Computed values

* α-cristobalite SiO2(101) surface with a single-silanol density of 4.9 nm⁻², reaction O-Hf(NEt2)3* + H2S → O-Hf(NEt2)2(SH)* + HNEt2 (co-reactant's ligand exchange; following O-H* + Hf(NEt2)4 → O-Hf(NEt2)3* + HNEt2; the grafted Hf is bonded to one O and one OH of the surface), 1.63 nm² cell: transition-state theory on RPBE//r2SCAN+rVV10 (remark: r2SCAN+rVV10 missed its lab check on barriers; a higher saddle may lie on the way; a lower path may exist) log10 of the rate of crossing the barrier in s⁻¹ (from the gas at 1 Torr, per free site, 100 °C) -8.3, log10 of the rate of crossing the barrier in s⁻¹ (from the gas at 1 Torr, per free site, 200 °C) -6.0, log10 of the rate of crossing the barrier in s⁻¹ (from the gas at 1 Torr, per free site, 300 °C) -4.4, log10 of the rate of crossing the barrier in s⁻¹ (from the gas at 1 Torr, per free site, 400 °C) -3.3